Computed values

## InMe3 adsorbed on bare Si(111), with adatoms and rest atoms (2×2), non-dissociative adsorption, θ = 0.65 nm⁻²
r2SCAN+rVV10 results
remark: at best metastable, as a reacted form is lower in r2SCAN+rVV10
deformation energy of the surface: 0.06 eV
deformation energy of the adsorbate: 0.20 eV
interaction energy of the deformed adsorbate and surface: -1.33 eV
nonlocal dispersion term of the adsorption energy: -0.33 eV

## hafnium substituting for indium near the interface of amorphous HfO2 on amorphous In2O3, 4.1 Å into the amorphous In2O3 from interface 1, at a site bonded to 6 O, Fermi level at the VBM of amorphous In2O3, against hcp Hf and tetragonal In
r²SCAN results
remark: one site in one model; not checked against measurements
formation energy (charge +1): -7.09 eV

## As vacancy near the heterointerface of In0.5Al0.5As grown pseudomorphically on In0.5Ga0.5As(001), distance into In0.5Ga0.5As from interface 2: 9.5 Å, first coordination shell of 2 Ga and 2 In
TASK results
remark: one site in one model; shallow levels aren't counted
stable charge with the Fermi level at the VBM of In0.5Ga0.5As: 1 e
stable charge with the Fermi level at the CBM of In0.5Ga0.5As: -1 e

## monoclinic zirconia (space group P2_1/c, monoclinic), complex formed by substitutional Mg on the Zr site and substitutional N on the O site, charge +2, spin 1/2, on the O site with 3 Zr at a mean 2.09 Å, about C1 symmetry, nucleus: Zr with 6 O at 2.00 to 2.30 Å and 1 N at 2.63 Å, 2.63 Å from the atom with the most spin
PBEsol on HSE06 geometries results
quadrupole coupling eQVzz/h of ⁹¹Zr: 54.1 MHz
net spin on the atom (in its Voronoi cell): 0.037 electrons

## the reaction HF* + O* → OH* + F* on Pt(111)
r2SCAN+rVV10//rev-vdW-DF2 results
remark: the same calculation in rev-vdW-DF2 missed its lab check; the top lies below the separated reactants or products
activation barrier from the separately adsorbed reactants: 0.28 eV

## adsorbed SiH3CH3 → adsorbed SiH2CH3 + adsorbed H on Co/Si-terminated CoSi(100) bearing 1.3 iPr-amd ligands per nm², 1.56 nm² cell, iPr-amd: N,N'-diisopropylacetamidinate
r2SCAN+rVV10//rev-vdW-DF2 results
remark: the same calculation in rev-vdW-DF2 missed its lab check on clean surfaces' barriers; the slab's lower magnetic state isn't used; the clean surface's cell may differ in width
energy of the transition state less that on the clean surface, both relative to the gas: 0.06 eV

## NbSi2 (space group P6222), Cd on Si's site
r²SCAN results
Bader charge of Cd: -0.14 e
magnetic moment of Cd: 0 μB
relaxation volume: 8.9 Å³
shortest Cd-Si distance: 2.64 Å
shortest Cd-Nb distance: 2.72 Å

## monoclinic (P21/c) HfO2 with Al on 12.5% of the cation sites and Mo on 6.25% of the cation sites, stress-free, one quasi-random Hf26Al4Mo2O64 cell
HSE06 results
remark: not checked against measurements
mean optical permittivity: 4.31

## clean (110) facet of NiAl, ordered monolayer of the carboxylic acid C7HF5O2 (R-COOH → RCOO* + ½ H2, R = pentafluorophenyl), 4.33 molecules/nm², 2 per cell
rev-vdW-DF2 results
remark: this kind of calculation missed its lab check
monolayer thickness (from the uncoated surface's top atom to the molecules', not counting H): 8.2 Å

## monoclinic hafnium oxide, complex formed by substitutional S on the O site and substitutional Y on the Hf site, charge -1, on the O site with 3 Hf at 2.04 to 2.14 Å, atom: S with 4 Hf at 2.38 to 3.17 Å, 8 O at 2.66 to 2.99 Å and 1 Y at 2.67 Å, part of the defect
r²SCAN results
Bader charge of S (ground state): -1.16 e

## orthorhombic PdSi (palladium monosilicide) (space group Pnma, orthorhombic), suspended 0.43 nm diameter [001]-oriented nanowire, 6 atoms per unit cell, composition Pd3Si3, T = 300 K, transport along the wire axis
r²SCAN results
remark: not checked against measurements; partly reconstructed from the ideal cut
ballistic conductance (Fermi level shifted by -0.2 eV): 0.0062 G₀
ballistic conductance (Fermi level shifted by -0.1 eV): 0.0001 G₀
ballistic conductance (Fermi level shifted by +0.1 eV): 0.0002 G₀
ballistic conductance (Fermi level shifted by +0.2 eV): 0.0093 G₀

## hexagonal Re (rhenium) (space group P6_3/mmc, hexagonal), unsupported (0001) film with a thickness of 1.78 nm, made, thickness of 8 atomic planes
r²SCAN results
relaxed interlayer spacing (layers 1 and 2 from the top): 2.081 Å
relaxed interlayer spacing (layers 2 and 3 from the top): 2.327 Å
relaxed interlayer spacing (layers 3 and 4 from the top): 2.152 Å

## molecular O2 interstitial defect in amorphous InGaO (In/Ga = 3/1), EF at the conduction band minimum, O2 gas reservoir, average for sites adjoining voids
r²SCAN results
remark: a learned potential made the glass; not checked against measurements, and a related check on crystals missed; without dispersion
formation energy (charge 0): 1.02 eV
formation energy (charge -1): 0.69 eV
formation energy (charge -2): 0.68 eV

## a-InZnO (In:Zn = 1:3), Zn atom (bonded to 4 O; 3.93 Å from the defect) at an O vacancy with one H 4.1 Å away (charge -1; as H on metal; the missing O was bonded to 1 In and 3 Zn; the metals nearest to the vacant site are In at 1.4 Å, Zn at 1.8 Å, Zn at 2.1 Å, Zn at 2.7 Å and Zn at 3.3 Å)
HSE06 on r2SCAN geometries results
remark: such values missed their lab check; a learned potential made the glass; it may ionize in a larger cell; metals trap two of the electrons, and in HSE06 such forms are almost never as stable as charge +1
quadrupole coupling C_Q of ⁶⁷Zn: 16.3 MHz

## Re atom dissolved interstitially in amorphous Ta4N, inserted into the largest voids, then relaxed, average over sites
r²SCAN results
remark: not checked against measurements; a learned potential made the glass
solution energy (against bulk Re): -0.18 eV

## a-GaZnO (Ga:Zn = 1:1), O atom (bonded to 1 Ga and 2 Zn at 1.80 to 1.97 Å), quenched, defect-free, sample ID 8
LAK on r2SCAN geometries results
remark: such values missed their lab check; a learned potential made the glass
quadrupole coupling C_Q of ¹⁷O: 4.51 MHz

## single Fe adatom on bare CoSi2(111), ending in a Si-Co-Si trilayer
r2SCAN+rVV10 results
remark: this method missed its lab check on barriers
hopping diffusion barrier in the easiest direction: 1.748 eV

## a-Ta2O5 with 4.7 OH/nm², reaction O-Hf(NMe2)3* + H2O → O-Hf(NMe2)2(OH)* + HNMe2 (co-reactant's ligand exchange; following O-H* + Hf(NMe2)4 → O-Hf(NMe2)3* + HNMe2; the grafted Hf is bonded to one O and one OH of the surface), 1.27 nm² simulation cell
RPBE//r2SCAN+rVV10 results
remark: r2SCAN+rVV10 missed its lab check on barriers; a barrierless path may exist; a lower path may exist; one patch of a glass that a learned potential made; other bonds change too; the starting surface has a lower form
reverse barrier (from the adsorbed products): 1.08 eV
overall barrier (largest rise from any state to a later one, desorption included): 0.05 eV

## rearranged form of fluorinated wurtzite ZnO(10-10), with F, recoil ejection of F from the surface, kick 25° from the outward normal at a random open azimuth to the F atom, which has 2 F-Zn bonds to the surface and is outermost, 1.34 nm² cell at 0 K
r2SCAN+rVV10 on r2SCAN geometries results
remark: not checked against measurements
frozen-atom removal energy (to take neutral F far away with every atom frozen): 5.59 eV

## bare Al(111), ordered monolayer of the thiol C12H10S (R-SH → RS* + ½ H2, R = biphenyl-4-yl), 3.63 molecules per nm², 1 per cell
BEEF-vdW on rev-vdW-DF2 geometries results
remark: not checked against measurements; a thicker slab binds a little more weakly
reaction energy per molecule (from the uncoated surface and the gas, negative if favourable): -1.40 eV

## MoSi2 (space group I4/mmm), stoichiometric crystal
RPBE + transition-state theory with r2SCAN vibrations results
remark: the same calculation in r2SCAN missed its lab check on diffusion in compounds; may not be converged with the cell's size; a lower path may exist
Arrhenius activation energy at 300 °C of the net-transport (not tracer) diffusivity of Si (along c): 3.22 eV
log10 of the net-transport (not tracer) diffusivity of Si in cm²/s at 100 °C (along c): -44.0
log10 of the net-transport (not tracer) diffusivity of Si in cm²/s at 300 °C (along c): -28.8
log10 of the net-transport (not tracer) diffusivity of Si in cm²/s at 400 °C (along c): -24.6

## clean GaN(10-10) with adsorbed TaCl5, non-dissociative adsorption, θ = 1.01 nm⁻²
r2SCAN+rVV10 results
remark: partly dissociated, with a bond stretched by over 18%
deformation energy of the surface: 2.48 eV
deformation energy of the adsorbate: 5.95 eV
interaction energy of the deformed adsorbate and surface: -12.77 eV
nonlocal dispersion term of the adsorption energy: -0.75 eV
zero-point energy change on adsorption: 0.03 eV
highest harmonic wavenumber of the adsorbate: 363 cm-1

## hydroxylated α-cristobalite SiO2(101) (single silanols, 4.9 OH/nm²), band of the Hf-O stretch of OH bonded to Hf (mixed with the motion of the slab's own bonds; one mode per cell) at the reacting site after the step O-HfBr3* + H2O → O-HfBr2(OH)* + HBr (earlier: HfBr4 binds at O-H and loses Br as HBr), slab model with a cell area of 1.6 nm²
rev-vdW-DF2 results
remark: the product may have lower forms
mean length of the stretching bonds: 1.917 Å

## tetragonal barium titanate (space group P4mm, tetragonal), substitutional Cd on the Ba site, Δμi = 0 for all elements, relative to the elemental phases
r2SCAN with HSE06 band edges results
remark: the perfect host is probably unstable at 0 K; not checked against measurements
formation energy with Fermi level in mid gap: 5.14 eV
most stable charge with Fermi level in mid gap: 0.00 e